First-principles data

* wurtzite AlN in P63mc, Si on N's site, charge 0, spin 1/2, about C1 symmetry, nucleus: Al with 4 N at 1.87 to 1.90 Å, 4.84 Å from the atom with the most spin, mean of 2 alike: PBEsol on HSE06 geometries (remark: the sign means little, as η is near 1) e²qQ/h of ²⁷Al 2.05 MHz
* alpha-Al2O3 in R-3c, Cu on Al's site, charge +1, spin 1/2, about C1 symmetry, nucleus: Al with 6 O at 1.84 to 1.96 Å, 2.81 Å from the atom with the most spin: PBEsol on HSE06 geometries e²qQ/h of ²⁷Al -1.80 MHz, net spin within the atom's Voronoi cell -0.001 electrons